First-principles data

r2SCAN run on Bi₂MnHf₄ in I4/mcm, No. 140 finished: Mn quadrupolar coupling constant CQ (absolute value) = 8.16 MHz, highest zero-field quadrupole resonance frequency of the Mn nuclei = 2.45 MHz, electric field gradient Vzz at Bi = 23.4 ×10²¹ V/m², asymmetry parameter of the electric field gradient at Bi = 0.18, Bi quadrupolar coupling constant CQ (absolute value) = 238 MHz, highest zero-field quadrupole resonance frequency of the Bi nuclei = 39.6 MHz
r2SCAN run on AlVTi in C2/m, No. 12 finished: V quadrupolar coupling constant CQ (absolute value) = 2.94 MHz, highest zero-field quadrupole resonance frequency of the V nuclei = 0.595 MHz, electric field gradient Vzz at Al = 1.05 ×10²¹ V/m², asymmetry parameter of the electric field gradient at Al = 0.79, Al quadrupolar coupling constant CQ (absolute value) = 3.73 MHz, highest zero-field quadrupole resonance frequency of the Al nuclei = 1.02 MHz
r2SCAN+U run on Cs2KPuCl6 in P21/c finished: K quadrupolar coupling constant CQ (absolute value) = 0.366 MHz, highest zero-field quadrupole resonance frequency of the K nuclei = 0.205 MHz
r2SCAN+rVV10 run on GaInSe₃ in Cmc2₁, No. 36 finished: Ga quadrupolar coupling constant CQ (absolute value) = 13.6 MHz, highest zero-field quadrupole resonance frequency of the Ga nuclei = 7.61 MHz
r2SCAN+rVV10 run on Ba5Sb2AsO in Cmc21 finished: O quadrupolar coupling constant CQ (absolute value) = 1.51 MHz, highest zero-field quadrupole resonance frequency of the O nuclei = 0.442 MHz
r2SCAN run on NpGaSrO₆ in P3̄1c, No. 163 finished: Ga quadrupolar coupling constant CQ (absolute value) = 0.427 MHz, highest zero-field quadrupole resonance frequency of the Ga nuclei = 0.213 MHz, electric field gradient Vzz at Np = 15.2 ×10²¹ V/m², asymmetry parameter of the electric field gradient at Np = 0.00, electric field gradient Vzz at O = -2.91 ×10²¹ V/m², asymmetry parameter of the electric field gradient at O = 0.88
r2SCAN run on AlZn₂Sc in P4/mmm, No. 123 finished: Zn quadrupolar coupling constant CQ (absolute value) = 6.60 MHz, highest zero-field quadrupole resonance frequency of the Zn nuclei = 1.86 MHz, electric field gradient Vzz at Al = 2.14 ×10²¹ V/m², asymmetry parameter of the electric field gradient at Al = 0.00, Al quadrupolar coupling constant CQ (absolute value) = 7.59 MHz, highest zero-field quadrupole resonance frequency of the Al nuclei = 2.28 MHz
r2SCAN run on V₂TiB in Cmcm, No. 63 finished: V quadrupolar coupling constant CQ (absolute value) = 2.58 MHz, highest zero-field quadrupole resonance frequency of the V nuclei = 0.498 MHz, electric field gradient Vzz at B = 0.29 ×10²¹ V/m², asymmetry parameter of the electric field gradient at B = 0.59, B quadrupolar coupling constant CQ (absolute value) = 0.289 MHz, highest zero-field quadrupole resonance frequency of the B nuclei = 0.153 MHz
r2SCAN run on CsAsO₃ in P2₁/c, No. 14 finished: As quadrupolar coupling constant CQ (absolute value) = 137 MHz, highest zero-field quadrupole resonance frequency of the As nuclei = 72.1 MHz
r2SCAN+U run on Ti₂MnO₄ in I4₁/a, No. 88 finished: Ti quadrupolar coupling constant CQ (absolute value) = 26.0 MHz, highest zero-field quadrupole resonance frequency of the Ti nuclei = 5.54 MHz, electric field gradient Vzz at O = 1.49 ×10²¹ V/m², asymmetry parameter of the electric field gradient at O = 0.65, O quadrupolar coupling constant CQ (absolute value) = 0.925 MHz, highest zero-field quadrupole resonance frequency of the O nuclei = 0.259 MHz
r2SCAN run on Fe₁₄MnCr in Cmmm, No. 65 finished: Mn quadrupolar coupling constant CQ (absolute value) = 29.8 MHz, highest zero-field quadrupole resonance frequency of the Mn nuclei = 8.38 MHz
r2SCAN run on ZrPdAu in I4mm finished: Pd quadrupolar coupling constant CQ (absolute value) = 81.2 MHz, highest zero-field quadrupole resonance frequency of the Pd nuclei = 24.3 MHz
r2SCAN run on GaCuLa₂S₅ in Cmc2₁, No. 36 finished: Ga quadrupolar coupling constant CQ (absolute value) = 10.6 MHz, highest zero-field quadrupole resonance frequency of the Ga nuclei = 6.07 MHz
r2SCAN run on CaAu2InGa in P4/nmm finished: In quadrupolar coupling constant CQ (absolute value) = 73.4 MHz, highest zero-field quadrupole resonance frequency of the In nuclei = 12.2 MHz, electric field gradient Vzz at Ga = -2.76 ×10²¹ V/m², asymmetry parameter of the electric field gradient at Ga = 0.00, Ga quadrupolar coupling constant CQ (absolute value) = 11.4 MHz, highest zero-field quadrupole resonance frequency of the Ga nuclei = 5.70 MHz
r2SCAN run on BaNbO2N in P4/mmm finished: Nb quadrupolar coupling constant CQ (absolute value) = 148 MHz, highest zero-field quadrupole resonance frequency of the Nb nuclei = 24.7 MHz, electric field gradient Vzz at O = -3.46 ×10²¹ V/m², asymmetry parameter of the electric field gradient at O = 0.47, O quadrupolar coupling constant CQ (absolute value) = 2.14 MHz, highest zero-field quadrupole resonance frequency of the O nuclei = 0.619 MHz
r2SCAN+rVV10 run on Bi₂KCs₂Br₉ in P3̄m1, No. 164 finished: K quadrupolar coupling constant CQ (absolute value) = 0.124 MHz, highest zero-field quadrupole resonance frequency of the K nuclei = 0.062 MHz, electric field gradient Vzz at Bi = -2.15 ×10²¹ V/m², asymmetry parameter of the electric field gradient at Bi = 0.00, Bi quadrupolar coupling constant CQ (absolute value) = 21.9 MHz, highest zero-field quadrupole resonance frequency of the Bi nuclei = 3.65 MHz